First-principles data

* rhombohedral LiNbO3 (space group R3c, #161), interstitial Mo atom (Mo_i), in the growth that favours it most, with chemical potentials relative to the elements of 0 eV for Mo: r2SCAN with HSE06 band edges (remark: a lower state may be missing; not checked against measurements) E_form at the VBM (q = +1) -1.40 eV
* Ga7AlAs8 (space group F-43m, #216), C substitutional on Al (C_Al), an ordered alloy, in the growth that favours it most, with chemical potentials relative to the elements of 0 eV for C and -1.25 eV for Al: r2SCAN with HSE06 band edges (remark: the defect may not keep this charge in a larger cell; not checked against measurements) E_form at the VBM (q = -2) 7.50 eV
* GaAl3P4 (space group P-43m), Ru on Al's site, an ordered alloy, in the growth that favours it most, with chemical potentials relative to the elements of -0.7 eV for Ru and -0.81 eV for Al: r2SCAN with HSE06 band edges (remark: the defect may not keep this charge in a larger cell; an unsure finite-size correction; not checked against measurements) E_form at the VBM (q = -3) 9.81 eV
* B1 PbSe, interstitial N atom (N_i), in the growth that favours it most, with chemical potentials relative to the elements of -1.03 eV for N: r2SCAN+rVV10 with HSE06 band edges + a hydrogenic model with r2SCAN's band mass (remark: a lower state may be missing; not checked against measurements) E_form at the VBM (q = 0) 4.19 eV
* HfZrO4 (space group Cmmm), W on Zr's site, in the growth that favours it most, with chemical potentials relative to the elements of 0 eV for W and -4.94 eV for Zr: r2SCAN with HSE06 band edges (remark: the host itself is unstable; the chemical potentials are unsure; the defect may not keep this charge in a larger cell; not checked against measurements) E_form at the VBM (q = -4) 21.00 eV
* ferroelectric orthorhombic ZrO2, Rh substitutional on Zr (Rh_Zr), in the growth that favours it most, with chemical potentials relative to the elements of -0.32 eV for Rh and -8.63 eV for Zr: r2SCAN with HSE06 band edges (remark: not checked against measurements) E_form at the VBM (q = -4) 16.06 eV
* ferroelectric LiTaO3 (space group R3c), Nb on Ta's site, in the growth that favours it most, with chemical potentials relative to the elements of -7.72 eV for Nb and -8.46 eV for Ta: r2SCAN with HSE06 band edges (remark: not checked against measurements) E_form at the VBM (q = +3) -2.53 eV, E_form at the VBM (q = +2) -1.59 eV, E_form at the VBM (q = 0) 0.02 eV, E_form at the VBM (q = -1) 4.89 eV, midgap formation energy 0.02 eV
* zircon-type ZrSiO4, N substitutional on O (N_O), with the pure elements as reservoirs: HSE06 (remark: an unsure finite-size correction; not checked against measurements) E_form at the VBM (q = +5) -1.53 eV
* Y3Al5O12 garnet, Ti substitutional on Al (Ti_Al), on the 16a site with 6 O neighbours at a mean 1.92 Å, in the growth that favours it most, with chemical potentials relative to the elements of -0.98 eV for Ti and -1.43 eV for Al: r2SCAN with HSE06 band edges (remark: not converged with the cell's size; the defect may not keep this charge in a larger cell; not checked against measurements) E_form at the VBM (q = -2) 12.84 eV
* cubic BN, K substitutional on B (K_B), with the pure elements as reservoirs: HSE06 (remark: not converged with the cell's size; not checked against measurements) E_form at the VBM (q = -2) 22.92 eV
* BiSbTe3 (space group P2/m, #10), Be substitutional on Sb (Be_Sb), an ordered alloy, in the growth that favours it most, with chemical potentials relative to the elements of -0.92 eV for Be and -0.33 eV for Sb: r2SCAN+rVV10 with HSE06 band edges (remark: an unsure finite-size correction; not checked against measurements) E_form at the VBM (q = +1) 1.47 eV, E_form at the VBM (q = -1) 1.03 eV, midgap formation energy 0.73 eV
* rhombohedral perovskite LaAlO3, Pt substitutional on La (Pt_La), with the pure elements as reservoirs: HSE06 (remark: a hybrid suits this metal reservoir poorly; not checked against measurements) E_form at the VBM (q = -2) 16.69 eV, E_form at the VBM (q = -3) 20.93 eV
* WO3 (space group P21/c), Rh on W's site, in the growth that favours it most, with chemical potentials relative to the elements of -0.69 eV for Rh and -5.96 eV for W: r2SCAN with HSE06 band edges (remark: not checked against measurements) E_form at the VBM (q = +3) 1.16 eV, E_form at the VBM (q = +2) 2.09 eV, E_form at the VBM (q = +1) 2.63 eV, E_form at the VBM (q = 0) 3.50 eV, E_form at the VBM (q = -1) 4.79 eV, E_form at the VBM (q = -2) 6.68 eV
* InAlP2 (space group P-4m2, #115), interstitial Mo atom (Mo_i), in the growth that favours it most, with chemical potentials relative to the elements of -0.66 eV for Mo: r2SCAN with HSE06 band edges (remark: a lower state may be missing; the defect may not keep this charge in a larger cell; an unsure finite-size correction; not checked against measurements) E_form at the VBM (q = +5) 3.06 eV, E_form at the VBM (q = +4) 2.33 eV
* tetragonal perovskite lead titanium oxide, cerium dopant on a lead site, in the growth that favours it most, with chemical potentials relative to the elements of -5.8 eV for Ce and 0 eV for Pb: r2SCAN with HSE06 band edges (remark: not checked against measurements) E_form at the VBM (q = +2) -3.00 eV, E_form at the VBM (q = +1) -1.73 eV, midgap formation energy -0.20 eV
* ZnInGaO4 (space group R3m, #160), interstitial Ti atom (Ti_i), in the growth that favours it most, with chemical potentials relative to the elements of -3.92 eV for Ti: r2SCAN with HSE06 band edges (remark: a lower state may be missing; an unsure finite-size correction; the guest may have taken a host atom's site; not checked against measurements) E_form at the VBM (q = +4) -7.08 eV
* zinc-blende ZnSe (space group F-43m), C on Zn's site, with the pure elements as reservoirs: HSE06 (remark: not checked against measurements) E_form at the VBM (q = -2) 10.58 eV
* bixbyite dysprosium(III) oxide, rhodium dopant on a dysprosium site, on the 8a site with 6 O neighbours at a mean 2.28 Å, in the growth that favours it most, with chemical potentials relative to the elements of 0 eV for Rh and -6.89 eV for Dy: r2SCAN with HSE06 band edges (remark: a lower state may be missing; the defect may not keep this charge in a larger cell; an unsure finite-size correction; the guest's 4f shell is frozen; not checked against measurements) E_form at the VBM (q = +4) -1.89 eV
* zinc-blende AlSb, Sc substitutional on Al (Sc_Al), in the growth that favours it most, with chemical potentials relative to the elements of -2.27 eV for Sc and -0.48 eV for Al: r2SCAN+rVV10 with HSE06 band edges (remark: the defect may not keep this charge in a larger cell; not checked against measurements) E_form at the VBM (q = -2) 5.74 eV
* Ge4Se3S (space group P-1, #2), Nb substitutional on Ge (Nb_Ge), an ordered alloy, on the 2i site with 1 S + 2 Se neighbours at a mean 2.53 Å, in the growth that favours it most, with chemical potentials relative to the elements of -2.6 eV for Nb and 0 eV for Ge: r2SCAN+rVV10 with HSE06 band edges (remark: not checked against measurements) E_form at the VBM (q = +2) 1.85 eV, E_form at the VBM (q = +1) 1.94 eV, E_form at the VBM (q = 0) 2.49 eV, E_form at the VBM (q = -1) 3.62 eV, E_form at the VBM (q = -2) 4.97 eV, midgap formation energy 2.49 eV
* MgZn3Se4 (space group P-43m), Bi on Zn's site, an ordered alloy, in the growth that favours it most, with chemical potentials relative to the elements of 0 eV for Bi and -0.99 eV for Zn: r2SCAN with HSE06 band edges (remark: not converged with the cell's size; an unsure finite-size correction; not checked against measurements) E_form at the VBM (q = +3) 0.41 eV
* Ga3AlP4 (space group P-43m, #215), interstitial Na atom (Na_i), an ordered alloy, in the growth that favours it most, with chemical potentials relative to the elements of -0.5 eV for Na: r2SCAN with HSE06 band edges + a hydrogenic model with r2SCAN's band mass (remark: a lower state may be missing; not checked against measurements) E_form at the VBM (q = 0) 2.80 eV
* InAl3P4 (space group P-43m), Sr on In's site, an ordered alloy, in the growth that favours it most, with chemical potentials relative to the elements of -2.39 eV for Sr and -0.52 eV for In: r2SCAN with HSE06 band edges (remark: not checked against measurements) E_form at the VBM (q = +3) 2.82 eV, E_form at the VBM (q = +2) 2.69 eV, E_form at the VBM (q = +1) 2.96 eV, E_form at the VBM (q = -1) 4.00 eV, midgap formation energy 2.80 eV
* rhombohedral Bi2Se3, Si substitutional on Se (Si_Se), on the 6c site with 3 Bi neighbours at a mean 2.85 Å, in the growth that favours it most, with chemical potentials relative to the elements of -0.19 eV for Si and -0.73 eV for Se: r2SCAN+rVV10 with HSE06 band edges (remark: not checked against measurements) E_form at the VBM (q = +4) 0.08 eV, E_form at the VBM (q = +3) 0.80 eV, E_form at the VBM (q = +2) 1.15 eV, E_form at the VBM (q = 0) 2.01 eV, E_form at the VBM (q = -1) 2.80 eV, E_form at the VBM (q = -2) 3.52 eV
* β-Si3N4 (space group P6_3/m, #176), Gd substitutional on Si (Gd_Si), in the growth that favours it most, with chemical potentials relative to the elements of -3.13 eV for Gd and -1.6 eV for Si: r2SCAN with HSE06 band edges (remark: not converged with the cell's size; the guest's 4f shell is frozen; not checked against measurements) E_form at the VBM (q = -2) 12.59 eV
* Al8SbAs7 (space group F-43m, #216), La substitutional on Al (La_Al), an ordered alloy, on the 16e site with 4 As neighbours at a mean 2.48 Å, in the growth that favours it most, with chemical potentials relative to the elements of -2.5 eV for La and 0 eV for Al: r2SCAN with HSE06 band edges (remark: a lower state may be missing; not converged with the cell's size; not checked against measurements) E_form at the VBM (q = 0) 2.31 eV, midgap formation energy 2.31 eV
* luzonite Ga3AlAs4 (space group P-43m, #215), Ca substitutional on Ga (Ca_Ga), an ordered alloy, in the growth that favours it most, with chemical potentials relative to the elements of -2.56 eV for Ca and -0.87 eV for Ga: r2SCAN with HSE06 band edges (remark: the defect may not keep this charge in a larger cell; not checked against measurements) E_form at the VBM (q = +1) 3.04 eV
* Al7BN8 (space group Cm, #8), Cr substitutional on Al (Cr_Al), an ordered alloy, on the 4b site with 4 N neighbours at a mean 1.90 Å, with the pure elements as reservoirs: HSE06 (remark: a hybrid suits this metal reservoir poorly; not checked against measurements) E_form at the VBM (q = -1) 6.09 eV, E_form at the VBM (q = -2) 10.57 eV
* 2H-MoSe2, Be substitutional on Mo (Be_Mo), in the growth that favours it most, with chemical potentials relative to the elements of -1.88 eV for Be and -2.27 eV for Mo: r2SCAN+rVV10 with HSE06 band edges (remark: the defect may not keep this charge in a larger cell; not checked against measurements) E_form at the VBM (q = +2) 4.35 eV
* ferroelectric SrBi2Ta2O9, interstitial Li atom (Li_i), in the growth that favours it most, with chemical potentials relative to the elements of -2.27 eV for Li: r2SCAN with HSE06 band edges (remark: a lower state may be missing; not checked against measurements) E_form at the VBM (q = +1) -1.65 eV, midgap formation energy 0.23 eV
* Ge4SeS3 (space group P-1), N on S's site, an ordered alloy, on the 2i site with 3 Ge neighbours at a mean 2.44 Å, in the growth that favours it most, with chemical potentials relative to the elements of -1.03 eV for N and -0.6 eV for S: r2SCAN+rVV10 with HSE06 band edges (remark: not checked against measurements) E_form at the VBM (q = 0) 2.45 eV, E_form at the VBM (q = -1) 2.67 eV, midgap formation energy 1.86 eV
* monoclinic As2Te3, Cd substitutional on As (Cd_As), on the 4i site with 6 Te neighbours at a mean 2.87 Å, in the growth that favours it most, with chemical potentials relative to the elements of -1.03 eV for Cd and -0.02 eV for As: r2SCAN+rVV10 with HSE06 band edges + a hydrogenic model with r2SCAN's band mass (remark: not checked against measurements) E_form at the VBM (q = 0) 0.89 eV